First-principles data

The reaction [C4H9S]* + Zr(NMe2)4 → NMe2* + [C4H9S]Zr(NMe2)3* (Zr(NMe2)4 = tetrakis(dimethylamido)zirconium) at a full inhibitor layer of butanethiol (bound by BuSH → C4H9S* + ½ H2; 6.1 per nm²) on clean Cu(111) (1.48 nm² cell) was studied in rev-vdW-DF2//r2SCAN+rVV10 (remark: not checked against measurements; a higher saddle may lie on the way; a surface atom is drawn up, over an unknown barrier; an inhibitor lifts off the surface, over an unknown barrier; from a constrained structure, not a true saddle), where its transition-state energy referenced to the reactants at infinite separation equals 2.20 eV and its transition-state energy relative to the adsorbed state equals 2.63 eV.
Within LAK + Boltzmann transport with a constant mean free path, W2NiP3 (C2/m) (r2SCAN structure, axes b < c < a) (remark: not checked against measurements) is found to have an orbital contribution to the transverse MR ratio (3-axis avg., B·λ = 100 T·nm) of 2.4 %, an orbital contribution to the transverse MR ratio (3-axis avg., B·λ = 1000 T·nm) of 68 %, a longitudinal orbital MR (three-axis average, field × mean free path = 100 T nm) of 1.6 % and a longitudinal orbital MR (three-axis average, field × mean free path = 1000 T nm) of 34 %.
Within rev-vdW-DF2//r2SCAN+rVV10, N2H4 adsorbate on the (101) surface of α-cristobalite SiO2 bearing 2.4 Me3SiO– and 2.4 OH groups per nm² (coverage 0.61 per nm², intact) (remark: not checked against measurements; one of several forms of this termination) is found to have an E_ad (negative values indicate attraction to the surface) of -0.83 eV.
Within ωB97M-V//ωB97X-D3(BJ), gaseous Co(CO)4⁺ (cation of: tetracarbonylcobalt) (remark: a ground state's spin is unsure) is found to have a 2S+1 (ground state) of 3.
Within ωB97M-V without VV10//ωB97X-D3(BJ), gaseous ZnCl(OAc) (name: (acetato)chlorozinc) is found to have a dipole moment of 3.56 D.
A F-on-N substitution in c-boron nitride was studied in DD-RSH-CAM, where its F–B nearest-neighbour bond length for charge +2 equals 1.76 Å, its displacement of F from the lattice site in charge state +2 equals 0.04 Å, its F–B nearest-neighbour bond length for charge +1 equals 1.60 Å, its displacement of F from the lattice site in charge state +1 equals 0.23 Å, its F–B nearest-neighbour bond length for charge 0 equals 1.50 Å and its displacement of F from the lattice site in charge state 0 equals 0.32 Å.
An In atom (bonded to 5 O; 3.15 Å from the defect) at interstitial H (charge -1; as a hydroxyl; nearest metals Ga at 2.5 Å, Zn at 2.7 Å, In at 2.8 Å, In at 3.1 Å and In at 3.1 Å) in low-density a-InGaZnO4 model with ρ = 4.75 g·cm⁻³ was studied in HSE06 on r2SCAN geometries (remark: such values missed their lab check, which had only other elements; a learned potential made the glass; metals trap two of the electrons, and in HSE06 such forms are almost never as stable as charge +1; includes a lasting rearrangement of the glass), where its ¹¹⁵In NMR quadrupolar coupling parameter C_Q equals 318 MHz.
An O atom (neighbours Zn at 1.99 Å (which has 4 O), In at 2.07 Å (5 O), In at 2.13 Å (6 O), Ga at 2.25 Å (5 O)) in a-In–Ga–Zn–O with cation ratio In:Ga:Zn = 1:1:2 (defect-free, quenched sample 3, 1 eV broadening, energy scale calibrated to ZnO's measured peak) was studied in r2SCAN with a full core hole (remark: not checked against measurements; a learned potential made the glass), where its O K-edge absorption intensity at the top of peak 1 of 2 (as a cross section) equals 1.08 Mb and its σ_abs at O K-edge peak 2 of 2 equals 0.82 Mb.